With RPBE ΔSCF on r2SCAN+rVV10 geometries, we obtain for an N atom (in C6H14N; bonded to 2 C, and to 2 Cu of the surface) of the adsorbed product of the step SiH3(NiPr2) → SiH3* + NiPr2* on pristine copper (111) substrate (coverage 1.14 per nm²) (remark: its lab check passed, but had no case like this; the product may have lower forms) a BE(N 1s) relative to the Fermi edge with single-line experimental calibration of 397.38 eV.